r²SCAN+rVV10 on rev-vdW-DF2 geometries gives an ordered monolayer of the thiol C10H5F17S (R-SH → RS* + ½ H2, R = 1H,1H,2H,2H-perfluorodecyl) on clean Cu(110) (molecular coverage 3.19 nm⁻², 2 per periodic cell) (remark: this kind of calculation missed its lab check; without the metal adatoms that real thiolates bind; such changes were mostly too negative; a thicker slab binds a little more weakly) a change in work function after coating (Δφ) of 0.73 eV.
r²SCAN predicts that an O atom (bonded to 2 In and 2 Zn; to 2 In and 1 Zn without the defect; 2.44 Å from the defect) at an O vacancy holding one H (charge +1; as H on metal; the missing O was bonded to 2 In and 2 Zn; nearest metals Zn at 1.5 Å, In at 2.2 Å, In at 2.3 Å, Zn at 2.3 Å and Zn at 3.4 Å) in amorphous mixed oxide of indium, gallium and zinc in the atomic proportions 3:1:1 (remark: such values missed their lab check; a learned potential made the glass) has a ¹⁷O quadrupolar coupling constant C_Q of 3.04 MHz and a quadrupolar asymmetry parameter η<sub>Q</sub> of 0.68.
ωB97M-V//ωB97X-D3(BJ) gives the gas-phase protolysis Pt(CH3)2(cod) + HN(CH3)2 → Pt(N(CH3)2)(CH3)(cod) + CH4 (cod: 1,5-cyclooctadiene) (remark: this method missed its lab check on transition metals' reaction enthalpies) an enthalpy of reaction at 298 K of 0.9 kJ/mol, a Gibbs free energy of reaction at 100 °C and 1 bar of 17.2 kJ/mol, a Gibbs free energy of reaction at 200 °C and 1 bar of 21.8 kJ/mol, a Gibbs free energy of reaction at 300 °C and 1 bar of 26.5 kJ/mol and a Gibbs free energy of reaction at 400 °C and 1 bar of 31.3 kJ/mol.
HSE predicts that an O vacancy with added N near the interface of amorphous Al2O3 on amorphous InGaZn4O7 (0.2 Å into the amorphous Al2O3 from interface 1) (remark: one site in one model; shallow levels aren't counted; the passivant doesn't stay bonded at the defect; the defect moves or rebonds away from this site; includes a wider rearrangement of the stack; a more oxidized form may be more stable; a charge that is stable in HSE06 wasn't tried in r2SCAN) has a stable defect charge at E<sub>F</sub> − E<sub>V</sub> = 0, with E<sub>V</sub> that of a-InGaZn<sub>4</sub>O<sub>7</sub> of 5 e.
DD-PBE0 on r²SCAN geometries gives an isolated Co atom dissolved in a-SiO<sub>2</sub> (OH:Si = 1:6) (charge state 0, averaged over cells) (remark: not checked against measurements; the glass is a bond-switching model; a saddle is unconfirmed; a lower path may be missing) an E<sub>m</sub> (10 Å, from lowest-energy site) of 2.38 eV.
PBEsol on HSE06 geometries predicts that Te on O's site in monoclinic ZrO2 (P21/c) (charge -1, spin 1/2, on the O site with 3 Zr at a mean 2.09 Å, about C1 symmetry, nucleus: Zr with 7 O at 2.04 to 2.39 Å and 1 Te at 3.41 Å, 4.12 Å from the atom with the most spin) has a N↑ − N↓ in the atom's Voronoi cell of 0.038 electrons.
r²SCAN on HSE06 geometries gives a pair made of Mg replacing B and Si replacing B in boron nitride (F-43m) (charge +1, spin 1/2, about Cs symmetry, nucleus: N with 4 B at 1.56 to 1.57 Å, 2.32 Å from the atom with the most spin) an e²Qq/h (¹⁴N) of 0.48 MHz and a N↑ − N↓ in the atom's Voronoi cell of 0.061 electrons.
ωB97M-V/SMD//B3LYP-D4 with no outer waters predicts that [Co(C<sub>6</sub>H<sub>6</sub>NO<sub>6</sub>)(H<sub>2</sub>O)<sub>2</sub>]⁻(aq) (distorted octahedral, quartet, ligand bound by 1 amine N and 3 carboxyl O; ligand, in any protonation state: nitrilotriacetate) has a highest occupied orbital eigenvalue ε<sub>H</sub> of -8.928 eV, an orbital energy of the possibly diffuse LUMO of 0.733 eV, a gas-to-solution transfer energy (continuum solvent model) of -341.4 kJ/mol and a total dipole moment (COM origin) of 7.97 D.